Q: What does PBEsol on HSE06 geometries give for a P-on-Si substitution adjacent to H at an interstitial site in zincblende Si0.5Ge0.5 (an ordered alloy, charge +1, spin 1/2, about C3v symmetry, nucleus: H with 1 P at 1.50 Å and 1 Ge at 1.85 Å, part of the defect, 1.85 Å from the atom with the most spin) (remark: this charge is never the stable one; rough, as it's sensitive to the k-mesh)?
A: The ¹H isotropic hyperfine coupling constant is -6.66 MHz and the axial component b of the ¹H hyperfine tensor (with A∥ = a + 2b) is 13.0 MHz.

Task: estimate the B2GP-PLYP-D3(BJ)//ωB97X-D3(BJ) result for the gas-phase ion-pair formation e⁻ + BuPO3H2 → CH3CH2CH2CH2PO2OH⁺ (rearranged) + H⁻ + e⁻ (parent molecule: butylphosphonic acid) (remark: not checked against measurements).
Answer: reaction threshold energy from thermochemistry at 0 K 11.60 eV

Q: What does TASK on r²SCAN geometries give for B-doped Ge (Fd-3m, 3.12 at.% substitutional B, 1.4×10²¹ cm⁻³) (periodic neutral impurities, r2SCAN lattice of the undoped host, spin-orbit coupling neglected, conduction band minimum taken at the L point) (remark: the same calculation in HSE06 missed its lab check; the band edge that is followed isn't the host's outermost in this method)?
A: The calculated band-gap change ΔE_g for jellium hole doping of the pure host to the same carrier concentration is 0.017 eV.

Task: estimate the r²SCAN-D4//ωB97X-D3(BJ) result for C6F5⁻ formation through loss of neutral CF3 in DEA to gaseous C7F8 (parent molecule: octafluorotoluene) (remark: not checked against measurements).
Answer: reaction threshold energy from thermochemistry at 0 K 1.30 eV